Calculated properties

[LAK with a full core hole on r2SCAN geometries] InGaZnO4 (amorphous), O atom (of a hydroxyl; neighbours In at 2.18 Å (which has 5 O), In at 2.23 Å (6 O), In at 2.52 Å (6 O); H at 0.970 Å; 0.97 Å from the defect) at interstitial H (charge +1; as a hydroxyl; nearest metals In at 2.6 Å, In at 2.6 Å, In at 2.8 Å, Ga at 3.3 Å and In at 3.3 Å), spectral broadening 1 eV, measured ZnO peak used as the energy calibration standard (remark: not checked against measurements; a learned potential made the glass): O K-edge absorption intensity at the top of peak 1 of 3 (as a cross section) = 1.74 Mb, X-ray absorption cross-section σ at the 2nd of 3 O K-edge peaks = 0.76 Mb, maximum cross-section of the 3rd of 3 peaks in the O K-edge absorption spectrum = 0.44 Mb
[transition-state theory on optB88-vdW//r2SCAN+rVV10] bare Ru(0001) slab, reaction HfCp(NMe2)3 → Hf(C5H5)(NMe2)2* + NMe2* (HfCp(NMe2)3 = (cyclopentadienyl)tris(dimethylamido)hafnium) at a full inhibitor layer of hexanethiol (bound by HexSH → C6H13S* + ½ H2; 5.7 per nm²), less one molecule per cell,, surface cell area 1.57 nm², p = 10 Pa (remark: not checked against measurements; a structure isn't fully relaxed; from a constrained structure, not a true saddle; the inhibitors move aside, over an unknown barrier; with estimated vibrations): log k (base 10, k in s⁻¹) for the surface reaction from the adsorbed state at 250 °C = -44.7
[PBEsol] α-cristobalite SiO2(101) with 4.9 single silanols per nm², band of the O-H stretch of weakly hydrogen-bonded OH bonded to Si (one mode per cell) at the reacting site after the step O-H* + SiMe2(NMe2)2 → O-SiMe(NMe2)2* + CH4, 1.6 nm² cell (remark: such values missed their lab check in r2SCAN+rVV10; the product may have lower forms): wave number (harmonic) = 3572 cm⁻¹
[PBEsol] (0001) face of beta-Si3N4 carrying 6.0 NH2 sites and 6.0 NH sites per nm², band of the free N-H stretch of hydrogen-bonded NH2 bonded to Hf and Si (one mode per cell) at the reacting site after the step N-HfCl3* + NH3 → N-HfCl2(NH2)* + HCl (earlier: HfCl4 binds at N-H and loses Cl as HCl), slab model with a cell area of 1.5 nm² (remark: such values missed their lab check in r2SCAN+rVV10; the product may have lower forms): wave number (harmonic) = 3345 cm⁻¹
[r2SCAN+rVV10] otherwise H-covered Si(110), reaction CH3* + H* → CH4(g) (recombinative desorption) at two bonded surface atoms (Si-CH3 and Si-H), 1.25 nm² cell: TS distance between the C and H atoms that become bonded = 1.40 angstrom, d(Si–C) at the TS (bond cleaved) = 2.11 angstrom, d(Si–H) at the TS (bond cleaved) = 1.92 angstrom, lower bound on the magnitude of the imaginary frequency at the transition state = 1245 cm⁻¹
[HSE06 ΔSCF on r2SCAN+rVV10 geometries] hydroxylated (001) surface of monoclinic HfO2 with 7.6 bridging OH groups per nm², Hf atom (in C8H25HfN4; bonded to 4 N, and to 2 O of the surface) of reacted Hf(NMe2)4 (turned into C8H25HfN4 (with H from the slab, on Hf and O)), coverage = 0.95/nm2 (remark: not checked against measurements; other products may be lower; less sure for a transition metal in a compound): ΔEb(Hf 4f7/2) with respect to Hf with 4 N nearest neighbors in gaseous Hf[N(CH3)2]4 = 0.94 eV